First-principles data

## 4H-silicon carbide (P63mc, No. 186), Ni_Si defect, substitutional site 2b, coordination number 4 with C ligands, mean bond length at the site 1.89 Å
DD-RSH-CAM results
remark: this method missed its lab check on levels
no-phonon line energy for hole trapping by the defect in charge state -2: 1.94 eV
relaxation energy E_rel (hole capture, initial charge -2): 0.38 eV
average phonon energy ⟨ħω⟩ for hole trapping at a defect of charge -2: 89 meV
Huang–Rhys factor S (lower bound, hole capture, q = -2): 4.2
classical barrier for nonradiative hole capture in charge state -2: 1.63 eV
peak emission energy E_em for hole capture at charge -2 (if radiative): 1.56 eV

## wurtzite aluminum nitride (P63mc, No. 186), Mn_i defect
hybrid DFT (HSE06) results
remark: a lower state may be missing; this method missed its lab check on levels
no-phonon line energy for hole trapping by the defect in charge state -1: 5.20 eV
relaxation energy E_rel (hole capture, initial charge -1): 0.76 eV
average phonon energy ⟨ħω⟩ for hole trapping at a defect of charge -1: 74 meV
Huang–Rhys factor S (lower bound, hole capture, q = -1): 10.2
classical barrier for nonradiative hole capture in charge state -1: 6.51 eV
peak emission energy E_em for hole capture at charge -1 (if radiative): 4.44 eV

## tetragonal zirconia, Mo_Zr defect
r²SCAN with HSE06 band edges results
no-phonon line energy for hole trapping by the defect in charge state +1: 2.89 eV
relaxation energy E_rel (hole capture, initial charge +1): 0.94 eV
average phonon energy ⟨ħω⟩ for hole trapping at a defect of charge +1: 75 meV
Huang–Rhys factor S (lower bound, hole capture, q = +1): 12.6
classical barrier for nonradiative hole capture in charge state +1: 1.01 eV
spectral width of the emission at room temperature (h⁺ capture, initial q = +1): 0.66 eV

## α-Si3N4 (P31c), K on Si's site, on the 6c site with 4 N neighbours at a mean 1.74 Å
r²SCAN with HSE06 band edges results
no-phonon line energy for hole trapping by the defect in charge state -2: 3.14 eV
relaxation energy E_rel (hole capture, initial charge -2): 1.97 eV
average phonon energy ⟨ħω⟩ for hole trapping at a defect of charge -2: 26 meV
Huang–Rhys factor S (lower bound, hole capture, q = -2): 77.4
classical barrier for nonradiative hole capture in charge state -2: 0.17 eV
spectral width of the emission at room temperature (h⁺ capture, initial q = -2): 0.78 eV

## calcium fluoride (Fm-3m, No. 225), Cl_i defect
r²SCAN with HSE06 band edges results
remark: a lower state may be missing
zero-phonon line (ZPL) for electron capture at q = 0: 6.94 eV
lattice reorganization energy λ (e⁻ capture, initial q = 0): 2.70 eV
emission bandwidth at room temperature for electron capture by a center of charge 0: 0.97 eV

## BN (F-43m), interstitial Mg
hybrid DFT (HSE06) results
remark: a lower state may be missing; this method missed its lab check on levels
no-phonon line energy for hole trapping by the defect in charge state +1: 3.58 eV
relaxation energy E_rel (hole capture, initial charge +1): 1.30 eV
average phonon energy ⟨ħω⟩ for hole trapping at a defect of charge +1: 87 meV
Huang–Rhys factor S (lower bound, hole capture, q = +1): 15.0
classical barrier for nonradiative hole capture in charge state +1: 1.01 eV
peak emission energy E_em for hole capture at charge +1 (if radiative): 2.28 eV

## α-Al2O3 (R-3c), Sr on Al's site
r²SCAN with HSE06 band edges + a polaron self-interaction correction results
remark: this method missed its lab check on levels
zero-phonon line (ZPL) for electron capture at q = 0: 5.95 eV
lattice reorganization energy λ (e⁻ capture, initial q = 0): 1.53 eV
average phonon energy for electron capture in charge state 0: 90 meV
lower bound on the Huang–Rhys factor S for electron capture in charge state 0: 16.9
classical nonradiative multiphonon (NMP) barrier for electron capture in charge state 0: 3.20 eV
emission bandwidth at room temperature for electron capture by a center of charge 0: 0.90 eV